At the r²SCAN+rVV10 level, TiCoNiAl₅ (#107) shows an average DOS within approximately ±0.4 eV of the Fermi level of 0.391 states/eV per atom and an alloy formation enthalpy from the I4/mmm parent compounds TiNi₂Al₅ and TiCo₂Al₅ of 2.324 meV per atom.
At the TPSS level, the (001) surface plane of NaBH₄ (sodium tetrahydridoborate) (#137) (11.6 Å film) (remark: doubtful: it includes the strain energy of another functional's geometry) shows an E_surf of 0.11 J m-2.
At the PBEsol level, Ta₃NbCr₃ (#187) shows an average DOS within approximately ±0.4 eV of the Fermi level of 0.877 states/eV per atom and an alloy formation enthalpy from the P6/mmm parent compounds Ta₄Cr₃ and Nb₄Cr₃ of 1.666 meV per atom.
At the HSE06 level, BaGeOsO6 (P312) shows a calculated min. direct gap of 1.627 eV.
According to HSE06, BaSr₂Te₃ (#15) has an atomic volume of 39.6 Å^3/atom.
At the r2SCAN level, BaGaBi (#156) shows a conduction-band effective mass of 0.28 m_0.
At the r2SCAN level, the (11-20) surface plane of Ba₂N (dibarium nitride) (#166) (3.9 Å film) (remark: doubtful: it includes the strain energy of another functional's geometry) shows an E_surf of 0.21 J m-2.
According to r2SCAN, Ca₄BiTe₂Br (#66) has a lowest photon energy hν with α ≥ 10 μm⁻¹ of 2.284 eV, a reflectance R at λ = 589 nm of 26.21 %, an index of refraction n for 589 nm light of 3.069, an absorption index k at 589 nm of 0.280, an index of refraction n for 193 nm light of 1.553 and an absorption index k at 193 nm of 1.844.
According to MS-B86bl, a W substitutional on Al in full-Heusler Co₂FeAl (1 in 8) (remark: doubtful: it includes the strain energy of another functional's geometry) has a ΔE_sub of 1.68 eV.
According to v2-sregTM, B2 PtAl (Pm-3m) (remark: doubtful) has a reflectance R at λ = 589 nm of 44.87 %, an index of refraction n for 589 nm light of 1.965, an absorption index k at 589 nm of 2.338 and an index of refraction n for 193 nm light of 2.167.
According to PBEsol, Ru₂Co₂NiRh (#25) has a magnetic moment per atom of 0.60 μB per atom.
According to r2SCAN, Sc substituting for Hf (3-fold site) in Cr2Hf2C3 (R3m) (25% Sc) has an average DOS within approximately ±0.4 eV of the Fermi level of 0.283 states/eV per atom, a near-E_F spin polarization of 24.44 %, a net μ_spin per cell of 8.973 μ_B and a largest local magnetic moment (spin contribution) of 2.411 μ_B.